First-principles data

CsAsTe2 [P4/mbm] / DFT-r2SCAN / density 4.904 g/cm³ / mean distance to the nearest neighbour 3.042 Å / lattice constant a 8.996 Å / lattice constant c 3.875 Å / mean distance from the Cs site to its 14 nearest neighbours 4.076 Å